First-principles data

compound, method, remark, result
Ti3Hf/amorphous HfSiO4 gate stack, r²SCAN with HSE06 band edges, a learned potential made the glass; doubtful, Schottky barrier Φp 4.88 eV
ReTi/amorphous ZrO2 gate stack, r²SCAN with HSE06 band edges, a learned potential made the glass; doubtful, Schottky barrier Φp 4.07 eV
CoZn/amorphous ZrO2 gate stack, r²SCAN with HSE06 band edges, a learned potential made the glass; doubtful, Schottky barrier Φp 4.08 eV
TaN(110) contact to monolayer BiOCl, r²SCAN+rVV10 with HSE06 band edges, "the sheet didn't stay whole; this method failed a lab check: a barrier's change between two contacts, against spectra", Schottky barrier Φp 3.68 eV
amorphous Nb0.7Hf0.3O2.35 on 4H-SiC, r²SCAN with hybrid band edges, a learned potential made the glass, valence band offset of 4H-SiC with respect to Nb0.7Hf0.3O2.35 2.33 eV
GaN covered by amorphous La0.8Si0.2O1.6, r²SCAN with hybrid band edges, a learned potential made the glass, valence band offset of GaN with respect to La0.8Si0.2O1.6 0.407 eV
Mn3Au/amorphous SiO2 gate stack, r²SCAN with HSE06 band edges, a learned potential made the glass; doubtful, Schottky barrier Φp 4.79 eV
CaIr/amorphous HfO2 gate stack, r²SCAN with HSE06 band edges, a learned potential made the glass; doubtful, Schottky barrier Φp 4.51 eV
Mo3Pt/amorphous ZrO2 gate stack, r²SCAN with HSE06 band edges, a learned potential made the glass; doubtful, Schottky barrier Φp 3.74 eV
Re3Zr on amorphous HfO2, r²SCAN with HSE06 band edges, a learned potential made the glass; doubtful, Schottky barrier Φp 4.15 eV
I41/amd YSi2(001) on Fm-3m PbTe(100), r²SCAN+rVV10 with HSE06 band edges, this method failed a lab check: a barrier's change between two metals on one substrate, Schottky barrier Φp 0.374 eV
Mn3Pd/amorphous ZrO2 gate stack, r²SCAN with HSE06 band edges, a learned potential made the glass; doubtful, Schottky barrier Φp 3.56 eV